Calculated properties

Ca₂Pd₄AlGe₃ (P-4m2) / r2SCAN / magnitude of e²qQ/h at the Al site 5.27 MHz / highest Al NQR frequency 1.58 MHz